## CsRb2LaCl6 [R3]
r²SCAN+rVV10 shifted to the HSE06 gap results
onset of direct absorption at 1 per μm: 6.66 eV
theoretical onset above band gap: 0.13 eV
onset of direct absorption at 10 per μm: 6.71 eV
direct absorption at 589 nm: 0.00 per μm
efficiency of an ideal solar cell 0.5 μm thick by direct absorption: 0.0 %

## Ba3AgAl4 [Pmmn, #59]
DFT-r2SCAN results
density: 4.07 g/cm³

## CsAg2HfF8 [C2/m, #12]
DFT-r2SCAN results
effective density of valence states at 300 K: 3.1e+20 per cm³
distance to the next valence band of its spin: 0.77 eV
distance to the valence top of the other spin: 0.31 eV

## RuRh3Zn2 [P4/mmm, #123]
DFT-r2SCAN results
energy of formation: -0.23 eV/atom

## Mg2InNpO6 [R3, #146]
DFT-r2SCAN results
magnetisation: 0.19 T

## Cs3NaMo2S8 [P-3m1]
r²SCAN+rVV10 results
distance to the next valence band: 0.02 eV

## ordered LiHf0.5Ti0.5PdIn [P-4m2, #115]
DFT-r2SCAN results
mean Bader basin volume (Li): 3.3 Å³
mean Bader basin volume (Hf): 16.3 Å³
mean Bader basin volume (Ti): 12.8 Å³
mean Bader basin volume (Pd): 25.0 Å³
mean Bader basin volume (In): 22.9 Å³

## YAgIn6 [Cmmm, #65]
DFT-r2SCAN results
field gradient Vzz (Y): 1.91 ×10²¹ V/m²
field gradient's asymmetry (Y): 0.80
field gradient Vzz (Ag): 7.34 ×10²¹ V/m²
field gradient's asymmetry (Ag): 0.15

## B2 TiCo
r²SCAN + spin-orbit coupling results
spin magnetisation: 0.39 T

## TlBaLaBr6 [P-31c, #163]
r²SCAN+rVV10 results
mean Bader basin volume (Tl): 33.9 Å³
mean Bader basin volume (Ba): 28.9 Å³
mean Bader basin volume (La): 21.8 Å³
mean Bader basin volume (Br): 44.6 Å³

## Tl3PuSb2Se6 [C2/m, #12], 121Sb Mössbauer spectrum
r²SCAN+rVV10 results
isomer shift against InSb (Sb): -7.85 mm/s
quadrupole coupling (Sb): 1.11 mm/s
field gradient Vzz (Sb): -2.52 ×10²¹ V/m²
field gradient's asymmetry (Sb): 0.16

## VO2 [Pnma]
DFT-HSE06 results
theoretical band gap: 2.28 eV
experimental value: VO2 (phase not stated): band gap 0.6 eV (approximate value)